Simulation summary

HgZnS2 (space group I-42d) was studied in r²SCAN+rVV10, where its energy of formation equals -0.6 eV per atom.